[optB86b-vdW on r²SCAN geometries] NbSi2 (niobium disilicide) (space group P6222), solute Au atoms, chemical-potential range limited by precipitation of the pure elements or by vacancies forming spontaneously, without other compounds as competing phases (remark: the same calculation in r2SCAN missed its lab check): Nb-rich equilibrium activation enthalpy of diffusion via V_Si, with its most stable site as the zero of energy = 2.25 eV, equilibrium activation energy for diffusion by the Si vacancy mechanism, relative to its most stable site (Si-rich limit) = 3.05 eV
[PBEsol on r²SCAN geometries] RuSi (ruthenium monosilicide) (space group Pm-3m), solute Ta atoms, chemical-potential range limited by precipitation of the pure elements or by vacancies forming spontaneously, without other compounds as competing phases (remark: the same calculation in r2SCAN missed its lab check; may not be converged with the cell's size; this route is in doubt): Ru-rich equilibrium activation enthalpy of diffusion via V_Si, with its most stable site as the zero of energy = 4.14 eV, equilibrium activation energy for diffusion by the Si vacancy mechanism, relative to its most stable site (Si-rich limit) = 5.81 eV